the gas-phase dissociation PH2(OtBu)⁺ → PH2⁺ + OtBu was studied in ωB97M-V//ωB97X-D3(BJ) (remark: not checked against measurements), where its dissociation energy at 0 K equals 4.66 eV.

Within r2SCAN-D4/SMD//B3LYP-D4 with no outer waters, the reaction [Mn(H2O)6]²⁺ + CH2N5⁻ ⇌ [Mn(CH2N5)(H2O)5]⁺ + H2O in aqueous solution (ligand, in any protonation state: 5-aminotetrazolate) (remark: the same calculation in ωB97M-V/SMD missed its lab check; the method's mean absolute error on like measurements is 8.8 log units) is found to have a decadic logarithm of the complexation constant at 25 °C of 5.0.

The band of the bend of H bonded to Ge and Si (the higher in wavenumber of 2 such; one mode per cell) at the reacting site after the step Cl* + H* → HCl(g) (with both atoms from the first of two neighbouring top atoms that aren't dimerised (SiH-Cl and GeH-H); each site atom also has an outer H) on otherwise H-terminated Si(001)-2×1 (2.4 nm² cell) was studied in rev-vdW-DF2 (remark: not checked against measurements; the product may have lower forms), where its out-of-plane IR intensity per cell equals 0.0 km/mol.

Within r2SCAN+rVV10, a free-standing (101) film of 8 cation layers cut from polar orthorhombic (Pca21) ZrO2 (polar axis c, with 2 H2O taken up on each face and 1 × (H⁺ taken off on the positive face and H⁺ added on the negative face) per 37 Å² cell) (remark: not checked against measurements) is found to have a relative change in interlayer spacing from the bulk value for cation layers 1 and 2 (layer 1 at the positive face of the polarisation) of -5.5 %, a relative change in interlayer spacing from the bulk value for cation layers 2 and 3 (layer 1 at the positive face of the polarisation) of 3.0 %, a relative change in interlayer spacing from the bulk value for cation layers 3 and 4 (layer 1 at the positive face of the polarisation) of -1.6 %, a relative change in interlayer spacing from the bulk value for cation layers 4 and 5 (layer 1 at the positive face of the polarisation) of 0.7 %, a relative change in interlayer spacing from the bulk value for cation layers 5 and 6 (layer 1 at the positive face of the polarisation) of -0.5 % and a relative change in interlayer spacing from the bulk value for cation layers 6 and 7 (layer 1 at the positive face of the polarisation) of 0.6 %.

gaseous CuCl(NCMe) (name: (acetonitrile)chlorocopper) was studied in binary-encounter-Bethe (BEB) theory on Hartree-Fock orbitals with an ωB97M-V threshold (remark: not checked against measurements; its ionization threshold is unsure; Hartree-Fock's electronic state may differ from DFT's), where its electron-impact total ionization cross section (TICS) at 10 eV equals 0.378 Å², its electron-impact total ionization cross section (TICS) at 12 eV equals 1.13 Å², its electron-impact total ionization cross section (TICS) at 15 eV equals 2.29 Å², its electron-impact total ionization cross section (TICS) at 20 eV equals 4.32 Å², its electron-impact total ionization cross section (TICS) at 30 eV equals 7.68 Å² and its electron-impact total ionization cross section (TICS) at 50 eV equals 10.9 Å².

An O atom (neighbours Zn at 1.87 Å (which has 4 O), Zn at 1.89 Å (4 O), Zn at 1.89 Å (5 O); 1.98 Å from the defect) at an O vacancy (charge +2; the missing O was bonded to 1 Ga and 3 Zn; nearest metals Zn at 1.8 Å, Zn at 2.3 Å, Zn at 2.3 Å, Ga at 2.3 Å and Ga at 3.2 Å) in amorphous In-Ga-Zn oxide (In:Ga:Zn = 1:1:4) was studied in r2SCAN with half a core hole (remark: such values missed their lab check; a learned potential made the glass; includes a lasting rearrangement of the glass), where its O K-edge XANES onset shift (same atom, with defect minus without) equals -0.30 eV and its O K-edge XAS centroid shift vs. the same atom in the defect-free structure equals -0.12 eV.

A Ga atom (bonded to 4 O; 2.54 Å from the defect) at an O vacancy holding one H (charge +1; as H on metal; the missing O was bonded to 1 In and 3 Zn; nearest metals Zn at 1.9 Å, Zn at 2.3 Å, In at 2.6 Å, Zn at 2.9 Å and Ga at 3.2 Å) in amorphous InGaZnO4 quenched at 270 K/ps was studied in HSE06 on r2SCAN geometries (remark: such values missed their lab check; a learned potential made the glass; includes a lasting rearrangement of the glass; the sign means little, as η is near 1), where its quadrupole interaction constant C_Q of the ⁷¹Ga nucleus equals -18.8 MHz.

Within ωB97X-D3(BJ), the reactant complex of the gas-phase ligand exchange Cu(iPr-amd) + SiH2Cl2 → CuCl + SiH2ClN(C(CH3)(NCH(CH3)2))(CH(CH3)2) (singlet; iPr-amd: N,N'-diisopropylacetamidinate) is found to have an entropy change from the isolated reactants at 298 K and 1 bar of -177.1 J/(mol K), a Cu···Si separation in the additional bonding contact between the reactants of 2.29 angstrom, a bond order (Mayer) of the additional Cu···Si bonding interaction between the reactants of 0.61, a Cu···H separation in the additional bonding contact between the reactants of 1.54 angstrom, a bond order (Mayer) of the additional Cu···H bonding interaction between the reactants of 0.44 and a Hirshfeld charge of the first reactant fragment of 0.08 e.

Within rev-vdW-DF2//r2SCAN+rVV10, the removal of one surface atom as GeO(g) on initially bare Ge(100), with buckled dimers (p(2×2)), after adsorbing 12.5 O per nm² (1.28 nm² cell) (remark: not checked against measurements; a rebuilt layer, which a real surface needn't reach; an upper bound) is found to have a minimum removal energy over the sites sampled, any ligands coming from the surface of 2.37 eV.

Within ωB97M-V//PBE0-D3(BJ), the gas-phase reaction Cu(hfac)(NH3) → Cu(hfac) + NH3 (hfac: hexafluoroacetylacetonato) (remark: this method missed its lab check) is found to have a ΔH_diss(298 K) of the bond of 132.7 kJ/mol, a ΔGr at 298 K and 1 bar of 94 kJ/mol, a ΔGr at 500 K and 1 bar of 66 kJ/mol and a ΔGr at 700 K and 1 bar of 38 kJ/mol.

A Ga-on-As antisite defect in ZB AsGa (charge -1, spin 1/2, about C3v symmetry, nucleus: As with 4 Ga at 2.45 to 2.46 Å, 8.09 Å from the atom with the most spin, mean of 3 alike) was studied in PBEsol on HSE06 geometries (remark: the isotropic part lacks core polarization; in a test radical the isotropic part was over 25% off the all-electron value), where its isotropic hyperfine coupling to arsenic-75 equals 11.5 MHz and its ⁷⁵As anisotropic HFCC (A∥ − A_iso)/2 equals 6.14 MHz.

the fourth intermediate in the aqueous cleavage of the Si-N bond of Si(NH2)2(OH)-NHSiH3 (a cluster model of silicon nitride) by water (helped by F⁻) (3 further explicit waters, etchant at 1 mol/L, associative path; at this point: adduct) was studied in ωB97M-V/SMD//B3LYP-D4, where its WBI of the Si–N bond to the leaving group equals 0.37, its net atomic charge of the silicon centre from intrinsic atomic orbitals equals 1.75 e and its partial charge on the leaving nitrogen from intrinsic atomic orbital analysis equals -0.95 e.

Ti on Hf's site next to interstitial H in monoclinic HfO2 [P21/c] (charge 0, spin 1/2, about C1 symmetry, nucleus: Hf with 7 O at 2.04 to 2.24 Å, 3.51 Å from the atom with the most spin) was studied in HSE06 (remark: hardly checked against measurements for such a metal; the isotropic part lacks core polarization), where its principal component of A(¹⁷⁷Hf) with the smallest absolute value equals 5.11 MHz, its ¹⁷⁷Hf principal hyperfine coupling constant (middle by magnitude) equals 5.50 MHz and its ¹⁷⁷Hf HFC principal value Aii (greatest in magnitude) equals 5.94 MHz.

Within PBEsol ΔSCF on r2SCAN+rVV10 geometries, a C atom (in C5H9O2; bonded to H and 2 C) of reacted acetylacetone (enol) (turned into C5H9O2 (with H from the slab, on Si)) on dimerized (100) surface of Si0.5Ge0.5 with (2×1) periodicity and one hydrogen atom adsorbed on each dimer atom (coverage 0.82 per nm²) (remark: not checked against measurements; one random arrangement of the alloy; other products may be lower) is found to have a shift in carbon 1s binding energy from that of carbon bonded to hydrogen and 2 carbon atoms in acetylacetone vapour of -1.83 eV.

Within scalar-relativistic r2SCAN, an isolated Rb⁰–Tc⁰ atom pair (lowest electronic state found, the interaction energy over the bare nuclei's repulsion) (remark: not checked against measurements) is found to have a screening function at an interatomic distance of 0.3 Å of 0.128, a screening function at an interatomic distance of 0.4 Å of 0.0809, a screening function at an interatomic distance of 0.45 Å of 0.0652, a screening function at an interatomic distance of 0.5 Å of 0.0517, a screening function at an interatomic distance of 0.6 Å of 0.0340 and a screening function at an interatomic distance of 0.7 Å of 0.0238.

WCl6 on an otherwise clean Ru(0001) surface (coverage 0.99 per nm², intact) was studied in r2SCAN+rVV10 (remark: this method missed its lab check; at best metastable, as a reacted form is lower in r2SCAN+rVV10), where its E_ads (negative for stable adsorption) equals -4.00 eV.

gaseous Fe(CO)5⁻ (doublet, anion of: pentacarbonyliron) was studied in ωB97X-D3(BJ), where its E_ZPE equals 1.082 eV.

Fe [Im-3m] (in shear on (001) along [100], other stresses relaxed) was studied in PBEsol (remark: functionals differ widely for this metal), where its shear stress (true) at 1.4% applied shear strain equals 1.87 GPa, its shear stress (true) at 3.5% applied shear strain equals 4.59 GPa, its shear stress (true) at 7% applied shear strain equals 9.05 GPa, its shear stress (true) at 10.5% applied shear strain equals 13.0 GPa, its shear stress (true) at 14% applied shear strain equals 16.6 GPa and its shear stress (true) at 17.5% applied shear strain equals 18.9 GPa.

Within ωB97M-V/SMD//B3LYP-D4, the aqueous cleavage of the Si-N bond of Si(OSiH3)2(NH2)-NHSiH3 (a cluster model of silicon oxynitride) by HF (3 further explicit waters, etchant at 1 mol/L, associative path) (remark: this method missed its lab check) is found to have an electronic energy of the pre-reaction complex with respect to the separated reactants of -46.3 kJ/mol, an electronic energy of transition state 1 (silicon–fluorine bond formation) referenced to the infinitely separated reactants of -46.9 kJ/mol, an electronic energy ΔE of the first intermediate (an adduct) with the separated reactants as zero of -110.7 kJ/mol, a TS2 electronic energy referenced to the free reactants (Si-O bond-forming step) of -66.8 kJ/mol, a ΔEel(separated reactants → adduct IM2) of -78.5 kJ/mol and an E_rel of TS3 (2 H transfers, electronic energy, zero at isolated reactants) of -42.5 kJ/mol.

Within rev-vdW-DF2, substitutional S on one Si site 3.1 Å below the Si-terminated PtSi(011) surface (axes b < a < c) is found to have a Δz of S from the topmost clean-surface atoms (positive outward) of -3.06 angstrom, a Δr(S) relative to the lattice site of 0.06 angstrom, a closest sulfur–platinum contact distance of 2.48 angstrom, a closest sulfur–silicon contact distance of 2.96 angstrom, a Bader effective charge of S of -0.22 e and a maximal displacement magnitude among host atoms of 0.21 angstrom.

Within r2SCAN+rVV10, Sc-substituted GaN in the layered hexagonal phase, kept flat, with Sc at 20.8% cation-site occupancy (stress-free, one quasi-random Ga38Sc10N48 cell) is found to have a mean net Bader charge of Ga of 1.69 e, a mean net Bader charge of Sc of 1.90 e and a mean net Bader charge of N of -1.73 e.

Within r2SCAN+rVV10, In_2 on 2D hexagonal BN (monolayer) (lowest form found, unreacted with the surface) (remark: this method missed its lab check) is found to have an average adatom–adatom binding energy per atom of the cluster, isolated-adatom reference (positive = attractive) of 0.67 eV, an energy cost of splitting off one atom as an isolated adatom of 1.35 eV and an Eb/n relative to isolated gas-phase atoms (positive = bound) of 0.99 eV.

Tetrakis(dimethylamido)molybdenum adsorbed on a full inhibitor layer of bis(dimethylamino)dimethylsilane (bound by SiMe2(NMe2)2 → SiC6H17N2* + ½ H2; 2.0 per nm²), less one molecule per cell, on clean (110) surface of molybdenum (1.54 nm² cell) was studied in transition-state theory on rev-vdW-DF2//r2SCAN+rVV10 (remark: not checked against measurements; the inhibitors move aside, over an unknown barrier; with estimated vibrations), where its Arrhenius desorption activation energy of the intact molecule at 250 °C equals 1.43 eV, its base-10 logarithm of the rate constant for desorption of the intact molecule in s⁻¹ at 150 °C equals 5.2, its base-10 logarithm of the rate constant for desorption of the intact molecule in s⁻¹ at 250 °C equals 8.5 and its base-10 logarithm of the rate constant for desorption of the intact molecule in s⁻¹ at 350 °C equals 10.7.

Within r2SCAN+rVV10, the α-PbO2 phase of TiO2 with 1 B substituting for Ti and 1 F for O per 8-formula-unit cell (lowest arrangement found, stress-free) (remark: this method missed its lab check; these methods wrongly put other TiO2 phases below rutile; the α-PbO2-type cell's phonons weren't tested) is found to have an energy with the rutile phase taken as zero of 4.0 meV per formula unit.